DFT results

Crystal & Symmetry & Functional & Magnetic moment [μ_B/atom] \\
\hline
Ag2IrWO6 & P-1 & DFT-r2SCAN & 0.00 \\
MnFe3B5 & Cmcm, no. 63 & DFT-r2SCAN & 0.00 \\